| crystal | symmetry | system | method | remark | result |
|---|---|---|---|---|---|
| HgBa$_2$AsSb | P2$_1$/m | - | PET-OMAD-S (machine-learned potential) | - | ΔH$_f$ -0.85 eV/atom |
| HgCd$_6$Te$_7$ | R3m | - | PET-OMat-S (machine-learned potential) | - | modulus of rigidity (Hill average) 12.76 GPa; Young's modulus (Voigt–Reuss–Hill average) 34.03 GPa; stiffness matrix element C11 54.72 GPa; stiffness matrix element C12 25.20 GPa; stiffness matrix element C13 21.74 GPa; stiffness matrix element C33 58.57 GPa |
| Ga$_5$N$_2$AsSb$_2$ | Cm | - | r2SCAN+SOC | - | near-Fermi-level density of states (DOS, window half-width ≈ 0.2 eV) 0.078 states/eV per atom |
| Ag$_3$Ti$_5$ | P$\bar{4}$m2 | - | PET-OMat-S (machine-learned potential) | - | bulk modulus B 113 GPa |
| Au$_2$AgKSe$_2$ | C2/m | - | r²SCAN | - | ΔH$_f$ -0.50 eV/atom |
| BeCdSSe | P3m1 | - | DSH | - | calculated electronic band gap 2.27 eV |
| AlWTi | I4mm | - | vdW-DF2 | - | near-Fermi-level density of states (DOS, window half-width ≈ 0.2 eV) 1.137 states/eV per atom; mean carrier speed at the Fermi energy 2.165 10⁵ m/s |
| Zn$_3$CdSe$_3$Te | Cm | [001] axis strained uniaxially by +3% | GGA-PBEsol | without LO-TO splitting | highest Γ-point phonon frequency 201 cm⁻¹ |
| Cd$_4$BeSe$_5$ | I$\bar{4}$ | - | HSE | - | calculated electronic band gap 1.95 eV |
| K3Na6As2P | Immm | - | HSE | - | calculated electronic band gap 1.34 eV |
| ZrS2 | R-3m | -1% biaxial strain in the (0001) plane | v2-sregTM | - | calculated smallest direct gap 1.732 eV |
| Al$_2$InScO$_6$ | P$\bar{3}$m1 | at a pressure of 12 GPa | r²SCAN | - | calculated smallest direct gap 4.195 eV |
| GaCd$_2$NaO$_4$ | I$\bar{4}$2m | - | r2SCAN+rVV10 | doubtful: it relaxed to a cell whose proportions differ from the given one's by over 8% | CBM effective mass 0.23 mₑ |
| CdI2-type silicon(IV) sulfide | P$\bar{3}$m1 | [11$\bar{2}$0] axis strained uniaxially by +1% | rev-vdW-DF2 | - | energy relative to the unstrained structure 0.994 meV/atom; uniaxial normal stress (compression negative) 1.810 GPa |
| ordered Cs$_{0.75}$Rb$_{0.25}$Br | Cmmm | +3% axial strain along [001] at fixed cross-section | HSE | - | calculated smallest direct gap 5.348 eV |
| CuAuLi$_2$Te$_2$ | P$\bar{6}$m2 | - | vdW-DF | - | calculated electronic band gap 0.00 eV |